OH-covered bixbyite In2O3(111), bridging OH site density 3.4 per nm², reaction OH* + N2H4 → NHNH2* + H2O (surface group's replacement), 1.78 nm² cell; r2SCAN+rVV10; d_In-N (new bond, final state): 2.35 Å